At the DFT (r2SCAN) level, an In atom (bonded to 5 O; 3.39 Å from the defect) at interstitial H (charge -1; as H on metal; nearest metals Zn at 1.7 Å, In at 1.9 Å, Zn at 2.9 Å, In at 2.9 Å and In at 3.4 Å) in a-InGaZnO4 at a low density of 5.53 g/cm³ (remark: not checked against measurements; a learned potential made the glass; usually not the lowest form at this charge; without the cell's charged background, about 0.2 eV higher per unit of positive charge; with the core hole its sign may differ) shows an initial-state In 1s core-level shift (CLS) from the mean In binding energy in the defect-free film of 0.09 eV and a change in the atom's initial-state In 1s binding energy on introducing the defect of -0.04 eV.